DFT results

Calculations on the recoil ejection of OH from the surface of a-HfO2 (6.7 OH/nm²) (single 8.147 eV recoil event, entire OH fragment knocked perpendicularly away from the surface, initially held by 2 O–Hf bonds with its O atom 1.41 Å lower than the highest atom, lateral cell area 1.19 nm², 0 K) with r²SCAN molecular dynamics (remark: a learned potential made the glass) yield a height gain of the OH after 5.73 fs of 0.54 angstrom, a height gain of the OH after 12.15 fs of 1.07 angstrom, a height gain of the OH after 18.32 fs of 1.51 angstrom, a height gain of the OH after 26.68 fs of 2.02 angstrom, a height gain of the OH after 37.16 fs of 2.57 angstrom and a height gain of the OH after 47.66 fs of 3.04 angstrom.